Simulation summary

When Sc₃Pt₂Ag₃ (P-62m, no. 189) is calculated with DFT-PBEsol, the enthalpy of formation is -0.71 eV/atom.
When In₂GaTeSe₂ (P3m1, no. 156) is calculated with PBEsol+D3 (remark: doubtful: it includes the strain energy of another functional's geometry), the enthalpy of formation is -0.42 eV/atom.
We ran DFT-HSE06 on NbMoN2 (P63/mmc) (remark: doubtful: it includes the strain energy of another functional's geometry) and found that its enthalpy of formation is -0.86 eV/atom.
We ran DFT-HSE06 on Y₂Sc₂Ge₂N (I4/mmm, no. 139) (remark: doubtful: it includes the strain energy of another functional's geometry) and found that its enthalpy of formation is -1.33 eV/atom.
We ran DFT-PBEsol on Al₂S₂Se (I4₁md, no. 109) and found that its enthalpy of formation is -0.98 eV/atom.
When ordered ReS₀.₅Te₁.₅ (P-1, no. 2) is calculated with PET-OMAD-S+D3(BJ) (machine-learned potential), the enthalpy of formation is -0.23 eV/atom.
We ran PET-OMat-S (machine-learned potential) on BaSrAu₆Ga₄ (P6/mmm, no. 191) and found that its enthalpy of formation is -0.49 eV/atom.
We ran PET-MAD-S 1.6 (machine-learned potential) on Be2Cu4SnGeS8 (C2) and found that its enthalpy of formation is -0.65 eV/atom.
When Hf6In2S (Fm-3m) is calculated with PET-OMAD-S+D3(BJ) (machine-learned potential), the enthalpy of formation is -0.47 eV/atom.
We ran DFT-PBEsol on TaNb₃C₂N₂ (P-6m2, no. 187) and found that its enthalpy of formation is -0.95 eV/atom.
We ran BEEF-vdW on Cr₁₆CoNi (C2/m, no. 12) (remark: doubtful: it includes the strain energy of another functional's geometry) and found that its enthalpy of formation is 0.11 eV/atom.
When La₄Y₄Bi₃Sb (I4mm, no. 107) is calculated with DFT-r2SCAN, the enthalpy of formation is -0.91 eV/atom.
When TaW₂MoN₄ (P-6m2, no. 187) is calculated with DFT-PBEsol, the enthalpy of formation is -0.65 eV/atom.
We ran MACE-MPA-0 (machine-learned potential) on BaAu₆Ge (R-3m, no. 166) and found that its enthalpy of formation is -0.29 eV/atom.
Measurements on PbO2 (P42/mnm) find a formation enthalpy of -277.4 kJ/mol (plattnerite, 298.15 K). When rutile PbO₂ is calculated with r2SCAN+rVV10 (remark: doubtful: it includes the strain energy of another functional's geometry), the enthalpy of formation is -1.11 eV/atom.
We ran DFT (LDA) on Y₂S₂Se (Immm, no. 71) and found that its enthalpy of formation is -2.17 eV/atom.